First-principles data

formula  system  theory  remark  distance between Ca and the closest atom [angstrom]
an extra Ca atom in amorphous silicon oxycarbide with 9% C and no H  charge +2, mean over cells' lowest sites  r2SCAN  this method missed its lab check; the glass is a bond-switching model  2.36
extra calcium atom in amorphous hydrogenated silicon carbide (a-SiC:H) with H content of 42%  charge +2, mean over cells' lowest sites  r2SCAN  this method missed its lab check; the glass is a bond-switching model  2.14
interstitial Ca in amorphous Si₄O₅N₂  charge +2, mean over cells' lowest sites  r2SCAN  this method missed its lab check; a learned potential made the glass  2.31
an extra Ca atom in amorphous SiO2  charge +1, mean over cells' lowest sites  r2SCAN  this method missed its lab check; a learned potential made the glass  2.12